Q: What does HSE06 give for Ti-for-Mo substitution in a freestanding 2H-phase MoS₂ monolayer?
A: The lowest-energy charge state for a mid-gap Fermi level is -1 e, the highest thermodynamically stable charge state is 0.00 e and the minimum stable defect charge q_min is -2 e.